compound  case  theory  remark  ¹⁷O quadrupole coupling constant (C_Q) [MHz]
amorphous InGaZnO4  O atom (bonded to 2 In, 1 Ga and 1 Zn; 2.61 Å from the defect) at an O vacancy holding two H (charge 0; as two H on metals; the missing O was bonded to 3 In and 1 Zn; nearest metals Zn at 1.9 Å, In at 2.2 Å, In at 2.2 Å, In at 2.3 Å and Zn at 3.0 Å)  HSE06 on r2SCAN geometries  such values missed their lab check; a learned potential made the glass  1.73